compound & symmetry & case & theory & result & observed \\
\hline
tetragonal Rb₂MoOCl₅ & I4mm, tetragonal & - & DD-r²SCANH & calculated bandgap 4.62 eV & - \\
tetragonal YPd₅Se & P4/mmm, tetragonal & - & PBEsol & atomic volume 16.8 Å3/atom & - \\
orthorhombic Mn₂Pd₅Si & Pbam, orthorhombic & on the lattice of Mn2Ni5Si & vdW-DF2 & calculated bandgap 0.00 eV & - \\
orthorhombic CoGe₂ & Cmce, orthorhombic & - & WC & calculated bandgap 0.00 eV & CoGe2 (phase not stated): band gap = 0 eV (metallic, no gap) \\